First-principles data

1. TlBaSrCa2Cu3O9 [Pm, no. 6]: r2SCAN E_f -1.89 eV per atom
2. La12Fe2In3 [I4/mmm, no. 139]: r2SCAN E_f -0.21 eV per atom